Simulation summary

[DFT (PBEsol)] Hf2WN (space group Immm): density of states within about 0.2 eV of the Fermi energy = 0.567 states/eV per atom, Fermi-surface average of vF = 3.347 10⁵ m/s
[TM] Ag1 Ni4 Zn5 (space group No. 123): density of states within about 0.2 eV of the Fermi energy = 0.359 states/eV per atom
[TM] In1 Mn1 (space group No. 123): density of states within about 0.2 eV of the Fermi energy = 0.608 states/eV per atom, Fermi-surface average of vF = 4.480 10⁵ m/s, spin polarisation near the Fermi level = -19.86 %, maximum local spin moment = 2.948 μ_B
[HSEsol+SOC] YCu3P (space group I4mm), on the lattice of YRh3P: density of states within about 0.2 eV of the Fermi energy = 0.288 states/eV per atom
[r2SCAN+rVV10] Cu1 O1 (space group No. 131), +4.5% (100) biaxial strain, out-of-plane dimension fixed: density of states within about 0.2 eV of the Fermi energy = 0.577 states/eV per atom, Fermi-surface average of vF = 2.825 10⁵ m/s, strain energy per atom = 52.30 meV per atom, mean in-plane normal stress in the tension-positive convention = 16.36 GPa
[TM] As1 Au1 Pb1 (space group No. 156): density of states within about 0.2 eV of the Fermi energy = 0.208 states/eV per atom
[r2SCAN-L] Ni1 Rh5 (space group No. 123), uniaxially strained by +2% along [001]: density of states within about 0.2 eV of the Fermi energy = 1.554 states/eV per atom, strain energy per atom = 3.642 meV per atom, longitudinal stress in uniaxial tension (+) or compression (−) = 4.534 GPa
[WC] Ba1 Ge1 Sb1 (space group No. 187) (remark: doubtful): density of states within about 0.2 eV of the Fermi energy = 0.481 states/eV per atom, Fermi-surface average of vF = 6.194 10⁵ m/s
[optB88-vdW] Zr4TiCu (space group P4/mmm): density of states within about 0.2 eV of the Fermi energy = 1.251 states/eV per atom
[mBEEF] O4 Sc1 W1 (space group No. 65): density of states within about 0.2 eV of the Fermi energy = 0.299 states/eV per atom
[DFT (PBEsol)] CaRhZn (space group Imma): density of states within about 0.2 eV of the Fermi energy = 0.499 states/eV per atom, Hill shear modulus = 38.58 GPa, Young's modulus E in the Hill approximation = 102.1 GPa, direction-averaged ωp = 3.774 eV, (ρλ)_avg over directions = 16.30 10⁻¹⁶ Ω m², ν_VRH = 0.323
[DFT (PBEsol)] Al1 Ni1 Zn1 Zr1 (space group No. 164), lattice fixed to that of ZrNiAuAl: density of states within about 0.2 eV of the Fermi energy = 0.549 states/eV per atom
[TPSS] Pd3 S3 Se2 Te1 (space group No. 8), lattice fixed to that of Pt3TeS3Se2: density of states within about 0.2 eV of the Fermi energy = 0.392 states/eV per atom
[TM] As2 Ir1 La1 (space group No. 166): density of states within about 0.2 eV of the Fermi energy = 0.072 states/eV per atom
[DFT (PBEsol)] Zr2WIn (space group P4/mmm): density of states within about 0.2 eV of the Fermi energy = 0.598 states/eV per atom, Fermi-surface average of vF = 4.083 10⁵ m/s, Hill shear modulus = 52.96 GPa, Young's modulus E in the Hill approximation = 140.1 GPa, elastic tensor component C11 = 213.3 GPa, elastic tensor component C12 = 106.0 GPa
[rev-vdW-DF2] NaCl-type ScS, under uniaxial strain of -2.25% in the [001] direction, other dimensions fixed: density of states within about 0.2 eV of the Fermi energy = 0.500 states/eV per atom, Fermi-surface average of vF = 7.549 10⁵ m/s, strain energy per atom = 8.139 meV per atom, longitudinal stress in uniaxial tension (+) or compression (−) = -7.039 GPa